First-principles data

## HfO2 (Pca21), C on O's site next to Zr on Hf's site, charge +1, spin 1/2, on the O site with 4 Hf at a mean 2.18 Å, about C1 symmetry
DD-PBE0 on HSE06 geometries results
remark: the electron may be partly the host's own
net spin on all the C atoms: 0.64 electrons
net spin on all the Hf atoms: 0.11 electrons
net spin on all the O atoms: 0.25 electrons
net spin on all the Zr atoms: 0.00 electrons

## 4H-CSi, N$_\text{C}$–S$_\text{C}$ center, 4H, charge state 0, S = 1/2, hexagonal and quasi-cubic C sites, approximately Cs symmetry
DD-PBE0 on HSE06 geometries results
remark: probably depends on the cell's size
net spin on all the C atoms: 0.30 electrons
net spin on all the N atoms: 0.00 electrons
net spin on all the S atoms: 0.02 electrons
net spin on all the Si atoms: 0.68 electrons